DFT results

Formula, System, Functional, Remark, Defect level (-1/-2) above E_V of 4H-SiC [eV], -1/-2 transition level below the CBM of 4H-SiC [eV], (-1/-2) charge transition level above the a-SiO₂ VBM [eV], "Separation between the amorphous SiO₂ conduction-band edge and the -1/-2 trap level, E_C − E_t [eV]"
Si on C's site near the interface of SiO2 on 4H-SiC(11-20), "0.5 Å into the 4H-SiC from interface 1, at a site bonded to 4 Si", DFT-HSE06, one site in one model; a metastable level; includes a wider rearrangement of the stack; involves a charge that breaks a bond of the interface's own; this method missed its lab check, 2.83, 0.30, 5.24, 2.23